r2SCAN+rVV10 predicts that Th₂Ag [I4/mcm] has a net spin moment of 0.00 μB/atom. r²SCAN gives Hf2CuGa3 [Cm] an average energy of a set of vacancies of 1.40 eV. a fit to the RPA's screening (on r2SCAN's bands) predicts that Ag₂CdSnSe₂S₂ [C2] has a range-separation parameter μ of 1.20 Å⁻¹. r2SCAN for the defects, against the other code's G0W0 band edges gives rhombohedral BaTiO₃ a p-type pinning energy E_pin(p) − E_VBM(G₀W₀) of 1.14 eV and an n-type pinning energy below the G0W0 conduction band minimum of -0.38 eV. r²SCAN predicts that the (11-1) surface of Y17Bi6GaO36 [P1] has a surface formation energy of 1.01 J/m². r²SCAN gives the TiNb₄Mo₃(001) surface [Pmmm] a surface formation energy of 2.51 J/m². r2SCAN+rVV10, without spin-orbit coupling, averaged at 300 K, over all directions gives CaO an average effective mass of holes of 1.39 m_0. HSE predicts that AlSiS [R3̄m] has a theoretical smallest direct gap of 2.17 eV. r²SCAN predicts that Fe₄Ni₁₅Sn [P4/mmm] has a shear modulus of elasticity of 99 GPa and a tensile modulus of 256 GPa. r²SCAN gives Y₁₅TiGe₁₆O₅₆ [Cm] a mass density of 5.89 g cm⁻³, an energy above the lowest-energy combination of other phases of 12 meV atom⁻¹ and an atomization energy per atom of 6.09 eV atom⁻¹. r2SCAN+U predicts that α-NaMnO2 [C2/m] has a shear modulus of elasticity of 70 GPa and a tensile modulus of 172 GPa. HSE gives BaLa₂PtO₅ [P4/mbm] a theoretical smallest direct gap of 3.99 eV.